First-principles data

Crystal  Space group  Functional  Remark  Result
Co3NiSi8  Cmmm  r2SCAN  doubtful: it includes the strain energy of another functional's geometry  formation energy from the elements -0.4 eV atom⁻¹
SbBP2  P-3m1  rev-vdW-DF2  without LO-TO splitting  top zone-centre optical mode 784 cm-1